Calculated properties

We ran r²SCAN on HSE06 geometries on the complex formed by O-site F and O-site F (F_O–F_O) in ordered Hf₀.₅Zr₀.₅O₂ [Pc] (polar orthorhombic phase, Hf and Zr in alternate (001) planes, charge +1, spin 1/2, on the O site with 1 Hf and 2 Zr at a mean 2.11 Å and the O site with 2 Hf and 1 Zr at a mean 2.11 Å, about C1 symmetry, nucleus: Zr with 7 O at 2.06 to 2.26 Å, 3.42 Å from the atom with the most spin) (remark: not checked against measurements; this charge is never the stable one) and found that its quadrupole interaction constant eQV_zz/h for zirconium-91 is -21.5 MHz.